Computed values

r²SCAN+rVV10 with HSE06 band edges predicts that polar orthorhombic ZrO2(110) with a cubic CdSe(110) overlayer has a valence offset (film less substrate) of 1.96 eV and a conduction offset (film less substrate) of -2.15 eV.
r2SCAN predicts that the ScSi/GaP(100) metal-semiconductor junction has an interface energy of -0.73 J/m².
r²SCAN with HSE06 band edges gives CdTa on amorphous SiO2 (remark: a learned potential made the glass; doubtful) a hole barrier of 5.561 eV.
r²SCAN+rVV10 with HSE06 band edges predicts that cubic InAs(110) with a C-type Gd2O3(110) overlayer (remark: 4f levels left out) has a valence offset (film less substrate) of -2.11 eV and a conduction offset (film less substrate) of 2.99 eV.
r²SCAN+rVV10 predicts that a hexagonal Ti(0001)/D88 Ti5Si3(10-10) junction has a work of separation of 4.31 J/m², a shortest distance across of 2.52 Å and a contact potential of 0.99 eV.
HSE06 + SOC gives the Zn0.1875Mg0.8125S0.875Se0.125–ZnSTe (37.5% Te) heterointerface, (001) orientation, at the in-plane lattice constant of GaAs an electron barrier from the first layer into the second of -0.228 eV, a hole barrier from the first layer into the second of -1.700 eV, a computed first layer's gap of 3.958 eV and a computed second layer's gap of 2.030 eV.
r2SCAN predicts that Pb on Ga2AsSb(110) has an interface energy of 0.48 J/m².
r²SCAN with hybrid band edges gives an InP channel with an amorphous TaO1.82N0.45 dielectric (remark: a learned potential made the glass; this method failed its lab check) an electron barrier of 1.53 eV and a hole barrier of 1.316 eV.
HSE06 gives C in place of As at the interface of Pt(001) on GaAs(001) (1.56×10¹⁴ per cm²) (remark: an idealized interface; the same calculation in r2SCAN failed its lab check on Si and Ge) an electron barrier of 1.01 eV and a hole barrier of 0.34 eV.
r²SCAN+rVV10 gives Pm-3m CoAl(100) on R32 Ni3Se2(10-11) a work of separation of 3.27 J/m², a shortest distance across of 2.19 Å and a contact potential of -0.26 eV.
r²SCAN+rVV10 gives a PbI2/PtSe2 van der Waals heterostructure a binding energy of 10.92 meV/Å², a spacing of 3.607 Å and an interface dipole of -0.102 eV.
r²SCAN+rVV10 gives a trigonal NiTe2(0001)/rhombohedral CrCl3(0001) junction (remark: this method failed a lab check: work of separation) a work of separation of 0.25 J/m².